Simulation summary

ordered MgS$_{0.5}$Se$_{0.5}$ (P$\bar{4}$m2) | MACE-MPA-0 (machine-learned potential) (remark: without LO-TO splitting) | top zone-centre optical mode 296 cm^-1
alpha-Hf, -1.5% biaxial strain in the (10-10) plane | DFT (PBEsol) (remark: without LO-TO splitting) | top zone-centre optical mode 120 cm^-1
ordered W$_{0.5}$Mo$_{0.5}$Se$_2$ (P$\bar{6}$m2), +3% biaxial strain in the (0001) plane | vdW-DF-cx (remark: without LO-TO splitting) | top zone-centre optical mode 333 cm^-1
HfSeTe, sheet, +2.4% biaxial strain in its plane | PET-OMat-S (machine-learned potential) (remark: without LO-TO splitting) | top zone-centre optical mode 190 cm^-1